Simulation summary

r2SCAN+rVV10+SOC run on K2Ta2SeS3 (space group P3m1, no. 156) finished: volume = 20.3 Å³ per atom